## monoclinic O2Zr, lanthanum–vacancy defect pair (La(Zr)–v(O)), charge +2, spin 1/2, on the O site with 3 Zr at a mean 2.09 Å, about C1 symmetry, nucleus: Zr with 7 O at 2.04 to 2.62 Å, 2.62 Å from the atom with the most spin
DD-PBE0 on HSE06 geometries results
remark: the isotropic part lacks core polarization
axial ⁹¹Zr hyperfine coupling b (A∥ = a + 2b): -0.32 MHz

## the reaction CH2* → CH* + H* on Al/Cu-terminated η2-CuAl(001) (axes b < c < a)
RPBE//rev-vdW-DF2 results
activation barrier from the adsorbed reactant: 1.73 eV

## amorphous gallium zinc oxide with an atomic Ga:Zn ratio of 1:5, O atom (neighbours Zn at 1.92 Å (which has 4 O), Zn at 1.94 Å (4 O), Zn at 1.98 Å (4 O); 2.41 Å from the defect) at interstitial H (charge -1; as H on metal; nearest metals Zn at 1.7 Å, Zn at 1.7 Å, Zn at 2.2 Å, Zn at 2.8 Å and Zn at 3.4 Å)
HSE06 ΔSCF on r2SCAN geometries results
remark: not checked against measurements; a learned potential made the glass; usually not the lowest form at this charge; without the cell's charged background, about 0.2 eV higher per unit of positive charge
core-level O 1s binding-energy shift (relative to its element's mean in the defect-free film): -1.08 eV

## H at the Σ27 (115)[1-10] symmetric tilt grain boundary in fcc Cu, interstitial, 3.01 solute atoms per nm²
r2SCAN meta-GGA results
remark: may depend on the cell's size
shortest H-Cu distance: 1.84 Å
Bader charge of the H solute: -0.30 e
expansion normal to the boundary, relative to the clean one: 0.07 Å